We ran PBE+D3(BJ) on a nanosheet of ZrSnS4 (P2/m) (2-layer-thick film) and found that its cleavage energy Ecl is 0.37 J/m^2.
When Hf3Ti3N4O6 (Amm2) is calculated with DFT (LDA), the compression modulus is 202 GPa.
We ran PBEsol+D3(BJ) on a (010) slab of AgCu4Al5 (Cm) (4.1 Å thick layer) and found that its workfunction is 4.55 eV.
When Mg3ZnO4 (Cmmm) is calculated with DFT-PBE, the E_form is -2.34 eV/atom.
We ran r2SCAN+D3(BJ) on a neutral Se vacancy (site 4 of 6) in HfTaSe3Te (Pm) (24-atom cell) and found that its average nearest-neighbor outward relaxation at the defect site is -0.056 Å and its greatest distance moved by any host atom is 0.088 Å.
We ran DFT-PBEsol on a (11-20) slab of MoP (P63/mmc) (8.0 Å thick layer) and found that its workfunction is 4.51 eV.
When the point defect Vac_{C}[0] (next to 6 Ti) in WTi3C4 (R-3m) (relative to the pure elements, supercell of 32 atoms) is calculated with DFT-PBEsol, the defect formation energy is 0.92 eV.
We ran PET-OMAD-S (machine-learned potential) on Sc3In2N5 (C2/m) and found that its compression modulus is 187 GPa.